Within r²SCAN molecular dynamics, one impact of a neutral 25 eV Ne atom on H-terminated Si(100)-(2×1) (one H per dimer atom) (incident along the normal, on a line that passes 1.92 Å from Si 1.2 Å below the top and 0.14 Å from Si 2.5 Å below the top, slab at 0 K, depths below the host's highest atom, negative above it) (remark: one trajectory, not a mean) is found to have a kinetic energy of the projectile (at 0.8 fs) of 25.01 eV, a kinetic energy of the projectile (at 5 fs) of 25.00 eV, a kinetic energy of the projectile (at 9.2 fs) of 24.91 eV, a kinetic energy of the projectile (at 13.5 fs) of 24.41 eV, a kinetic energy of the projectile (at 17.8 fs) of 22.36 eV and a kinetic energy of the projectile (at 22.4 fs) of 16.69 eV.
Within r²SCAN molecular dynamics, one impact of a neutral 50 eV Ar atom on hydroxylated monoclinic HfO2(-111), with 2.3 terminal OH, 2.3 bridging OH and 2.3 H2O per nm² (incident along the normal, on a line that passes 1.16 Å from H 0.2 Å above the top and 1.18 Å from O 0.3 Å below the top, slab at 0 K, depths below the host's highest atom, negative above it) (remark: the total energy wasn't well conserved; one trajectory, not a mean) is found to have a kinetic energy of the projectile (at 176.5 fs) of 8.66 eV.